Computed values

At the PET-MAD-S 1.6 (machine-learned potential) level, TiMoWSnS8 (P-1, No. 2) (remark: doubtful: the cell and its end members may not have kept one structure) shows a mixing enthalpy with respect to C2/m TiMo2SnS8 and C2/m TiW2SnS8 of -2.830 meV/atom.